Simulation summary

formula, space group, case, theory, remark, result
amorphous InGaZnO_x (In/Ga/Zn molar ratio 2/3/1), -, "O atom (bonded to 1 Ga and 2 Zn; 1.49 Å from the defect) at interstitial H (charge -1; as a hydroxyl; nearest metals Ga at 2.1 Å, Ga at 2.3 Å, In at 2.4 Å, Zn at 2.7 Å and Zn at 3.2 Å)", HSE06 on r²SCAN geometries, "such values missed their lab check; a learned potential made the glass; the structure isn't a minimum in HSE06; metals trap two of the electrons, and in HSE06 such forms are almost never as stable as charge +1; the sign means little, as η is near 1", quadrupole coupling C_Q of ¹⁷O 2.34 MHz
Ruddlesden-Popper Sr5Ti4O13 with 1 Sr replaced by Ba per 2 formula units, -, "stress-free, space group Amm2, the ideal Ruddlesden-Popper cell's axes a ≤ b", r²SCAN+rVV10, not checked against measurements; functionals disagree on whether it's polar; its symmetry isn't settled; includes local shifts around the defects, mean polar displacement of Ti along a 0.000 Å; mean polar displacement of Ti along b 0.000 Å; mean polar displacement of Ti along c 0.002 Å; ionic polarization from formal charges 0.6 μC/cm²
OsAl, Pm-3m, "free-standing 0.85 nm thick (110) film, 4 atomic layers", PBEsol + non-self-consistent spin-orbit coupling on rescaled r²SCAN geometries, -, density of states at the Fermi level 0.799 states/(eV atom)
reaction Ni(iPr-amd)2* → Ni(CH3CH(CH3)NC(CH3)NC(CH3)CH3)(iPr-amd)* + H* on Al/Ni-terminated NiAl(110) precovered with 7.3 CH3 per nm², -, "1.64 nm² cell, iPr-amd: N,N'-diisopropylacetamidinate", harmonic transition-state theory on rev-vdW-DF2, "this method missed its lab check on clean surfaces' barriers; may be too fast, as any rise to the separated fragments isn't counted", "log10 of the forward rate constant in s⁻¹ (200 °C) -0.1; log10 of the forward rate constant in s⁻¹ (300 °C) 2.1; log10 of the forward rate constant in s⁻¹ (400 °C) 3.6; log10 of the reaction probability per collision from the gas (300 °C, if the layer doesn't block it) -8.3"
amorphous InGaZnO_x (In/Ga/Zn molar ratio 1/1/4), -, "Ga atom (bonded to 4 O; 2.89 Å from the defect) at interstitial H (charge +1; as a hydroxyl; nearest metals Zn at 2.4 Å, Zn at 2.4 Å, Zn at 2.5 Å, Zn at 2.7 Å and In at 2.7 Å)", LAK on r²SCAN geometries, such values missed their lab check; a learned potential made the glass, quadrupole coupling C_Q of ⁷¹Ga 12.5 MHz
Ga-Zn-O in the amorphous phase (Ga:Zn at. ratio 1:2), -, "Zn atom (bonded to 4 O; 3.54 Å from the defect) at interstitial H (charge -1; as H on metal; nearest metals Zn at 1.6 Å, Zn at 1.6 Å, Ga at 3.0 Å, Zn at 3.5 Å and Zn at 3.6 Å)", LAK on r²SCAN geometries, "such values missed their lab check; a learned potential made the glass; usually not the lowest form at this charge; includes a lasting rearrangement of the glass; the sign means little, as η is near 1", quadrupole coupling C_Q of ⁶⁷Zn -16.9 MHz
gas-phase formation of TaH2Cl3 and HCl from TaHCl4 and H2 by protonolysis, -, -, ωB97M-V//ωB97X-D3(BJ), this method missed its lab check on activation energies, "activation enthalpy at 298 K (from separated reactants, singlet path) 132.6 kJ/mol"
zircon (ZrSiO4), -, "point defect V_Si, charge 0, spin 1, about C1 symmetry, nucleus: Si with 4 O at 1.62 to 1.64 Å, 3.07 Å from the atom with the most spin", r²SCAN on HSE06 geometries, "a lower, rearranged state exists; the state is in doubt", net spin on the atom (in its Voronoi cell) 0.000 electrons
cluster of 2 Re atoms on the bare RuO2(110) surface, -, "lowest form found, including any reaction with the surface", RPBE, "the same calculation in r2SCAN+rVV10 missed its lab check; it reacts with the surface, and a lower structure may well be missing; the slab's magnetism may be an artefact", binding energy per atom against isolated adatoms (positive if bound) -0.04 eV; energy per atom relative to the bulk metal 0.60 eV; binding energy per atom against free atoms (positive if bound) 6.45 eV
gaseous BF2I, -, name: difluoroiodoborane, binary-encounter-Bethe (BEB) theory on G0W0 levels//ωB97X-D3(BJ), not checked against measurements, "electron-impact ionization rate coefficient (Maxwellian electrons, kT = 2 eV) 2.2e-16 m³/s; electron-impact ionization rate coefficient (Maxwellian electrons, kT = 3 eV) 1.8e-15 m³/s; electron-impact ionization rate coefficient (Maxwellian electrons, kT = 5 eV) 1.2e-14 m³/s; electron-impact ionization rate coefficient (Maxwellian electrons, kT = 10 eV) 5.9e-14 m³/s"
In-Ga-O in the amorphous phase (In:Ga at. ratio 1:5), -, "Ga atom (bonded to 4 O; 3.73 Å from the defect) at an O vacancy (charge +2; the missing O was bonded to 3 Ga; nearest metals Ga at 2.2 Å, Ga at 2.6 Å, Ga at 2.9 Å, Ga at 3.1 Å and Ga at 3.1 Å)", DFT-r2SCAN, such values missed their lab check; a learned potential made the glass, quadrupole coupling C_Q of ⁷¹Ga -20.9 MHz; field-gradient asymmetry η 0.71
subsurface F interstitial at the Al-terminated Al3Ti(110) surface, -, "1.4 F atoms/nm², most stable site 2.15 to 5 Å deep", rev-vdW-DF2, this method missed its lab check on pure metals, "absorption energy (F taken from gaseous HF minus ½ H2, negative if exothermic) 0.66 eV; energy relative to F on the surface 2.18 eV"